{"formula": "InGaZnO4", "sg": "P2/m", "case": "Ga_Zn-V_In, Ga and Zn ordered in rows, charge -1, spin 1/2, on the In site with 6 O at a mean 2.19 Å, about Cs symmetry, nucleus: Ga with 5 O at 1.87 to 2.17 Å, 3.7 Å from the atom with the most spin, mean of 2 alike", "xc": "PBEsol on HSE06 geometries", "remark": "the isotropic part lacks core polarization", "isotropic ⁶⁹Ga hyperfine coupling a [MHz]": -8.17, "axial ⁶⁹Ga hyperfine coupling b (A∥ = a + 2b) [MHz]": 0.23}
{"formula": "amorphous SiO2 with 4.1 OH/nm²", "case": "reaction O-H* + Mo(C6H6)2 → O-Mo(C6H6)(C6H6·H)* at a full inhibitor layer of (dimethylamino)trimethylsilane (bound by SiMe3(NMe2) + H* → SiC3H9* + C2H7N; 2.8 per nm²), less one molecule per cell,, lateral cell area 1.45 nm², under 10 Pa of gas", "xc": "transition-state theory on r2SCAN+rVV10", "remark": "not checked against measurements; a structure isn't fully relaxed; one patch of a glass that a learned potential made; the product can fall back, so it assumes a further step that takes 1 s; the slab has a lower form; with estimated vibrations", "log10 of the net rate per site in s⁻¹, ignoring competing reactions (150 °C)": -17.7, "log10 of the net rate per site in s⁻¹, ignoring competing reactions (250 °C)": -15.1, "log10 of the net rate per site in s⁻¹, ignoring competing reactions (350 °C)": -14.9}